AM05 gives the neutral tellurium self-interstitial in Sc$_4$P$_3$Te [No. 194] (48-atom cell, chemical potentials of the pure elements) (remark: doubtful: it includes the strain energy of another functional's geometry) a formation enthalpy of 3.53 eV.
r2SCAN predicts that a neutral titanium vacancy in Nb$_5$TiC$_3$ [No. 146] (36-site supercell) has an average outward displacement of the defect's nearest neighbors of 0.075 Å and a maximum change in position of a host atom of 0.076 Å.
r2SCAN gives a neutral mercury vacancy (site 3 of 3) in pinchite (Hg$_5$O$_4$Cl$_2$) (44-site supercell) (remark: doubtful: the moment doesn't fit the electron count, so bands are partly filled on this k-mesh) a total spin moment per cell of 1.807 μB and a largest local spin magnetic moment μ$_{spin}$ of 0.295 μB.
MACE-MPA-0+D3(BJ) (machine-learned potential) predicts that a potassium-for-zirconium substitution in cubic zirconium(IV) nitride (1-in-12 replacement) has a substitution energy E$_{sub}$ of 7.44 eV.
BEEF-vdW gives a neutral cobalt vacancy in Cu$_6$AgCo [No. 123] (32-site supercell) a density of electronic states g(E) within roughly 0.4 eV on either side of the Fermi level of 0.589 states/eV per atom, a spin polarisation in the vicinity of the Fermi level of -46.85 %, a total spin moment per cell of 3.022 μB and a largest local spin magnetic moment μ$_{spin}$ of 1.352 μB.
HSEsol gives a neutral hafnium vacancy in Zr$_2$HfN$_3$ [No. 187] (48-site supercell) a density of electronic states g(E) within roughly 0.4 eV on either side of the Fermi level of 0.210 states/eV per atom.
rVV10 gives SnPd$_5$Te$_2$ [No. 139] a B$_0$ of 55 GPa.
r2SCAN gives Bi$_3$Pt$_4$SbSe$_4$ [No. 8] (remark: doubtful: the average over energy may be far from the value at the Fermi level itself, and can even change the other way) a density of electronic states g(E) within roughly 0.4 eV on either side of the Fermi level of 0.411 states/eV per atom.
r2SCAN gives a zirconium-for-titanium substitution in NbTi$_3$N$_4$ [No. 221] (1-in-12 replacement) an a-axis lattice constant of 4.310 Å, an average distance from the dopant site to its 6 nearest neighbors of 2.211 Å and a volumetric strain based on volume per atom of 1.770 %.
r2SCAN predicts that Al$_2$Ir(10-10) surface [No. 189] (film thickness 18.4 Å) has a calculated electronic band gap of 0.00 eV.
PET-OMat-S (machine-learned potential) predicts that Ru5Ni5IrCo [Imm2] has a speed of sound (shear waves, polycrystal) of 3.036 km s⁻¹ and an elastic Debye temperature θ$_D$ of 436.0 K.
PET-OMAD-S (machine-learned potential) predicts that La4Pd2Sn5 [C2/m] has a mean atomic volume of 26.4 Å3/atom.
HISS+SOC gives a (100) film of AgAuSc (~9 Å thick, outermost Ag replaced by Pd) a density of electronic states g(E) within roughly 0.2 eV on either side of the Fermi level of 0.539 states/eV per atom.
TASK gives a sheet of SbSeCl [No. 156] (1-layer slab) (remark: doubtful) a CBM depth below vacuum of 3.81 eV.
PBEsol gives AgPdF$_4$ [No. 12] an a-axis lattice constant of 7.138 Å, a b-axis length of 7.102 Å, a c-axis length of 3.420 Å, a ρ of 5.562 g/cm^3, an average nearest-neighbour interatomic distance of 2.050 Å and a conventional unit-cell parameter β of 91.37 °.
HSE06 gives Cd substituting for Ir (next to 3 Ir and 7 Si) in Ir4Si5 [P21/m] (1 in 16) a density of electronic states g(E) within roughly 0.4 eV on either side of the Fermi level of 0.112 states/eV per atom.
r2SCAN gives ZrBi$_2$Li$_2$O$_4$Se$_2$ [No. 139] an a-axis lattice constant of 3.806 Å, a c-axis length of 23.63 Å, a ρ of 7.228 g/cm^3, an average nearest-neighbour interatomic distance of 2.358 Å and a mean bond length at the Li site for 8-fold coordination of 2.592 Å.
PBEsol gives Ba7Sb4O [C2/m] an electron effective mass m* of 0.94 m_0.
r2SCAN+D3(BJ)+SOC predicts that Bi$_2$Ti$_3$HfP$_2$(11-20) surface [No. 156] (film thickness 3.7 Å) has a density of electronic states g(E) within roughly 0.2 eV on either side of the Fermi level of 0.670 states/eV per atom.
MACE-MPA-0 (machine-learned potential) gives AgIr$_2$Mg$_6$ [No. 164] a G$_{Hill}$ of 29.87 GPa, an aggregate Young's modulus Y (VRH) of 80.07 GPa, a second-order elastic constant C$_{11}$ of 153.5 GPa, a second-order elastic constant C$_{12}$ of 71.44 GPa, a second-order elastic constant C$_{13}$ of 41.59 GPa and a second-order elastic constant C$_{33}$ of 141.2 GPa.
SevenNet-0 (machine-learned potential) gives a neutral Si vacancy (site 5 of 6) in GeSi5 [C2] (48-atom cell, Ge-rich) a formation enthalpy of 2.24 eV.
EAM (force field) predicts that Al$_2$CoTi(11-20) surface [No. 166] (film thickness 4.1 Å) has a surface energy σ of 1.40 J m-2.
rVV10 predicts that a sheet of Sn$_3$TeSe$_8$ [No. 166] (1-layer slab) has an E$_f$ of -0.11 eV per atom.
PBEsol predicts that HfWO4 [I41md] has a mean atomic volume of 11.8 Å3/atom.
r2SCAN predicts that CdCu$_2$SiS$_2$Se$_2$ [No. 1] has a mean atomic volume of 20.7 Å3/atom.
HISS gives Ag$_3$Pt(11-20) surface [No. 166] (film thickness 8.4 Å) a work function Φ of 4.11 eV.
PBEsol predicts that the (100) surface of HoAu2Si2 [I4/mmm] (8.5 Å film) has a calculated electronic band gap of 0.00 eV.
vdW-DF-cx gives a (001) film of Cu$_2$NiTi (~10 Å thick ({001} of the parent tetragonal lattice), outermost Cu replaced by Al) a work function Φ of 3.14 eV.
optB86b-vdW gives PtRh$_2$Ru(100) surface [No. 139] (film thickness 7.6 Å) a density of electronic states g(E) within roughly 0.2 eV on either side of the Fermi level of 1.726 states/eV per atom.
HSE06 gives ZnGdPO(11-20) surface [No. 166] (film thickness 3.9 Å) a largest local spin magnetic moment μ$_{spin}$ of 6.853 μB.
r2SCAN gives a neutral Li interstitial in Rb2PtAs2 [C2/c] (30-atom cell, from the pure elements) a formation enthalpy of 0.20 eV.
GFN1-xTB (tight binding) gives CdAl$_2$Ir$_{21}$ [No. 71] (remark: doubtful: it includes the strain energy of another functional's geometry) an enthalpy of mixing ΔH$_{mix}$ from the Fm-3m end members Ir$_7$Cd and Ir$_7$Al of 12.51 meV/atom.